{"compound": "cubic Mn2CuGa", "space_group": "Fm-3m", "method": "r2SCAN", "magnetization allowing for noncollinear spins [T]": 1.03, "energy of the FM state above the lowest magnetic order (collinear or noncollinear) [meV per magnetic atom]": 80}
{"compound": "monoclinic Ba3Fe2O8", "space_group": "C2/m", "system": "(201) facet", "method": "r2SCAN", "E_surf [J/m²]": 0.5}
{"compound": "orthorhombic LaMnF6", "space_group": "Pnma", "method": "r2SCAN+U", "E_form [eV atom⁻¹]": -3.6}
{"compound": "orthorhombic Zr2OSe3", "space_group": "Ibam", "method": "r2SCAN+rVV10", "theoretical band-gap energy [eV]": 0.0}
{"compound": "tetragonal Bi (bismuth)", "space_group": "I41/amd", "method": "r2SCAN+rVV10", "volumetric mass density [g/cm3]": 10.61, "energy relative to the most stable decomposition products [meV/atom]": 88, "E_coh [eV atom⁻¹]": 2.44, "electronic density of states at the Fermi level N(E_F) [per eV per atom]": 0.43, "lab value": "Bi (R-3m): cohesive energy = 2.15 eV per atom; Bi (native bismuth, R-3m): density = 9.8 g/cm³"}
{"compound": "rhombohedral S (sulfur)", "space_group": "R-3", "method": "r2SCAN+D4", "rigidity modulus [GPa]": 5, "Young's modulus [GPa]": 13, "lab value": "S (Fddd): Young's modulus = 19.5 GPa; S (amorphous, glassy): shear modulus = 2.1 GPa (273 K)"}
{"compound": "triclinic NiCr3O6", "space_group": "P-1", "method": "r2SCAN+U", "volumetric mass density [g/cm3]": 5.34, "energy relative to the most stable decomposition products [meV/atom]": 28}
{"compound": "cubic Ni2CdPb", "space_group": "Fm-3m", "method": "r2SCAN+rVV10", "E_form [eV atom⁻¹]": 0.2}